| Formula | Symmetry | Method | Result | measured |
|---|---|---|---|---|
| Co₂RhGa₃ | #123 | r²SCAN | number of 3d electrons per cobalt atom in filled states 8.0; normalized first moment of the occupied Co 3d projected density of states about E_F -1.87 eV; number of 4d electrons per rhodium atom in filled states 8.4; normalized first moment of the occupied Rh 4d projected density of states about E_F -3.08 eV; number of 4s electrons per gallium atom in filled states 1.0; normalized first moment of the occupied Ga 4s projected density of states about E_F -7.96 eV | - |
| Tl2Mg(SO4)2·6H2O | P21/c | r²SCAN | theoretical bandgap 5.17 eV | - |
| C₂₄H₁₆Cu₂FeI₄N₈ | #2 | r2SCAN+rVV10 | avg. Bader vol. (Cu) 14.4 Å^3; avg. Bader vol. (Fe) 7.8 Å^3; avg. Bader vol. (C) 11.2 Å^3; avg. Bader vol. (N) 14.9 Å^3; avg. Bader vol. (H) 5.8 Å^3; avg. Bader vol. (I) 39.7 Å^3 | - |
| BaZr(AsO₄)₂ | #12 | r2SCAN+SOC | r²SCAN bandgap including SOC 4.51 eV | - |
| C₁₆H₂₆Cu₂N₄O₁₂ | #2 | r2SCAN+rVV10 | compression modulus 20 GPa | - |
| C₂₂H₁₂N₆NiS₄ | #2 | r2SCAN+rVV10 | avg. Bader vol. (Ni) 13.3 Å^3; avg. Bader vol. (C) 9.9 Å^3; avg. Bader vol. (N) 18.9 Å^3; avg. Bader vol. (H) 5.6 Å^3; avg. Bader vol. (S) 27.3 Å^3 | - |
| Ti₃Pd₄Zn₂ | #12 | r²SCAN | ħω_p (intraband, unscreened) 2.29 eV; lowest of the three principal unscreened plasma energies 1.46 eV; lowest-energy plasmon 11.89 eV; α_s (opaque sample) 44 %; visible light transmittance of a 10 nm film 22 %; spectral width of the hyperbolic regime 0.00 eV | - |
| Y4Pt3Cu | Pm | r²SCAN | Fermi-level DOS projected onto Y 4d orbitals (per eV per Y atom) 0.79; Fermi-level DOS projected onto Pt 5d orbitals (per eV per Pt atom) 0.12; Fermi-level DOS projected onto Cu 3d orbitals (per eV per Cu atom) 0.064 | - |
| RbLiMo3O10 | Pnma | r2SCAN+SOC | spin splitting of the valence band 0.00 meV; valence-band spin-splitting coefficient α 0.00 eV Å; conduction-electron spin splitting 0.00 meV; conduction-band spin-splitting coefficient α 0.00 eV Å | - |
| Pu3PO3 | R-3 | r²SCAN | density of states at the Fermi energy including spin-orbit interaction 1.01 per eV per atom | - |
| Cs₃PuO₄(OH)₂·H₂O | #14 | r²SCAN | C11 33.7 GPa; C12 14.6 GPa; C13 20.8 GPa; C22 41.3 GPa; C23 21.4 GPa; C33 46.0 GPa | - |
| Ba2GdAg5Se6 | C2/m | r2SCAN+rVV10 | atomic volume 25.4 Å³/atom | - |
| RbCuIrCl₆ | #5 | r2SCAN+rVV10 | absolute value of the nuclear quadrupole coupling constant of copper 87.9 MHz; highest Cu NQR frequency 44.0 MHz | - |
| Pb₂InGaS₅ | #36 | r²SCAN | minimum Ga–S interatomic distance 2.23 Å; minimum In–S interatomic distance 2.59 Å; minimum Pb–S interatomic distance 2.79 Å | - |
| KYMo₂O₈ | #60 | r²SCAN | theoretical bandgap 3.95 eV | - |
| ZrNi₂Zn | #225 | r²SCAN | bare plasma frequency ω_pl 4.95 eV; square root of the mean-square Fermi velocity 4.46 ×10⁵ m/s; product of electrical resistivity ρ and carrier mean free path λ 9.33 ×10⁻¹⁶ Ω m² | - |
| K4Ac3PuO8 | R-3m | r2SCAN shifted to the HSE06 gap | theoretical offset of the absorption onset above the band gap 0.20 eV; lowest photon energy with direct absorption coefficient α_dir ≥ 10 μm⁻¹ 5.88 eV; direct optical absorption coefficient α at λ = 589 nm 0.00 per μm; ideal PCE at 0.5 μm absorber thickness (direct transitions only) 8.9 % | - |
| Sc₃Co₂Sn₇ | #65 | r²SCAN | theoretical energy gap including spin-orbit interaction 0.00 eV | - |
| WPdPt₁₄ | #123 | r²SCAN | mean imaginary dielectric constant ε₂ due to interband transitions at wavelengths of 800 to 2500 nm 83 | - |
| Ca₂Ti₃O₈ | #12 | r²SCAN | shear modulus G 57.8 GPa; E-modulus 153 GPa; lateral contraction ratio ν 0.32; calculated density 3.65 g/cm³; bulk modulus (K) 138 GPa; universal anisotropy 0.84 | - |
| Ti₆RhC₄ | #63 | r²SCAN | EFG tensor eigenvalue V_zz for Rh -10.8 ×10²¹ V/m²; η_Q(Rh) 0.19 | - |
| C24H16Cl4Cu2FeN8 | P-1 | r2SCAN+rVV10 shifted to the HSE06 gap | refractive index for 589 nm light polarised at an angle of 23° to the a-axis 1.76; RI at 589 nm (vibration direction 25° from b) 2.02; refractive index (589 nm, 30° from c) 2.10 | - |
| tetragonal Mn₂Sb | #129 | r²SCAN | volume-normalized absorption cross section of a small nanosphere in water (400–700 nm) 14 μm²/μm³; volume-normalized absorption cross section of a small nanosphere in water (700–1350 nm) 4.6 μm²/μm³ | - |
| ordered SrZr₀.₇₅Ti₀.₂₅O₃ | #2 | r²SCAN | mean net atomic charge of Sr from Bader analysis 1.62 e; mean net atomic charge of Zr from Bader analysis 2.64 e; mean net atomic charge of Ti from Bader analysis 2.36 e; mean net atomic charge of O from Bader analysis -1.40 e | - |
| Cs₂PuO₂Br₄ | #12 | r2SCAN+rVV10 | electron effective mass 10.00 m0 | - |
| BaAl₂O₄ | #182 | r2SCAN shifted to the HSE06 gap | static refractive index n(0) 1.66; high-frequency relative permittivity 2.76; refractive index n (λ = 589 nm) 1.68; static electronic birefringence 0.005; optical anisotropy Δn (589 nm) 0.005; Abbe number (ν_d) 57 | BaAl2O4 (P63): refractive index 1.683 (at 589 nm) |
| Mg₂PdGa | #11 | r²SCAN | avg. Bader vol. (Mg) 6.7 Å^3; avg. Bader vol. (Pd) 31.1 Å^3; avg. Bader vol. (Ga) 26.1 Å^3 | - |
| Hf4GaPN2 | P-6m2 | r²SCAN | theoretical energy gap including spin-orbit interaction 0.00 eV | - |
| W₂NiB₂ | #127 | r²SCAN | reflectance (λ = 450 nm) 50 %; reflectance (λ = 550 nm) 53 %; reflectance (λ = 633 nm) 58 %; reflectance (λ = 650 nm) 58 % | - |
| CsRb₂UF₈ | #119 | r2SCAN+U | unsigned on-site spin magnetic moment (U, w/ SOC) 0.80 μB; total spin magnetic moment with spin-orbit coupling 0.93 μB per formula unit | - |
| ordered Sr₃In₁.₅Al₀.₅ | #11 | r²SCAN | number of 5s electrons per indium atom in filled states 1.6; normalized first moment of the occupied In 5s projected density of states about E_F -5.13 eV; number of 5p electrons per indium atom in filled states 3.0; normalized first moment of the occupied In 5p projected density of states about E_F -1.17 eV; number of 3p electrons per aluminum atom in filled states 3.2; normalized first moment of the occupied Al 3p projected density of states about E_F -0.93 eV | - |
| NbFe₅Al₄ | #123 | r²SCAN | resistivity–mean free path product along the worst axis 42.0 ×10⁻¹⁶ Ω m² | - |